[TPSS] Sn2PbSi5 (P-42m): formation enthalpy = 0.27 eV/atom
[r2SCAN] ScTaIr2 intermetallic (Pm): formation enthalpy = -0.81 eV/atom
[HSE06] CaAuAgSiGe (C222_1): formation enthalpy = -0.37 eV/atom
[HSE06] Cu2MnGeSe3Te (Cm): formation enthalpy = -0.48 eV/atom
[HSE06] hafnium molybdenum nitride HfMo2N (P4/nmm): formation enthalpy = -0.89 eV/atom
[MS-PBEl] Ga5NAs4 (I-4m2): formation enthalpy = -0.19 eV/atom
[LDA] MgZnPbSnS4 (P2/m) (remark: doubtful: it includes the strain energy of another functional's geometry): formation enthalpy = -0.74 eV/atom
[PET-OMat-S (machine-learned potential)] TiV2Ir intermetallic (P4_2/mmc): formation enthalpy = -0.52 eV/atom
[PBEsol] BaY2O4 (Fd-3m): formation enthalpy = -3.40 eV/atom
[HSE06] Zr2V3Al (R-3m) (remark: doubtful: it includes the strain energy of another functional's geometry): formation enthalpy = -0.10 eV/atom
[optB88-vdW] Nb3FeRh2 intermetallic (P4/mmm) (remark: doubtful: it includes the strain energy of another functional's geometry): formation enthalpy = -0.28 eV/atom
[PBEsol] Zr3Ag intermetallic (Pm-3n): formation enthalpy = -0.07 eV/atom
[RPA@r2SCAN] niobium molybdenum silicide NbMo2Si6 (C222): formation enthalpy = -0.43 eV/atom
[r2SCAN] KRbSnCl6 (P3m1): formation enthalpy = -1.71 eV/atom
[TM] VTiGe (P-62m) (remark: doubtful: it includes the strain energy of another functional's geometry): formation enthalpy = -0.46 eV/atom
[revTPSS] CaLa2SiN (P4/mmm) (remark: doubtful: it includes the strain energy of another functional's geometry): formation enthalpy = -0.85 eV/atom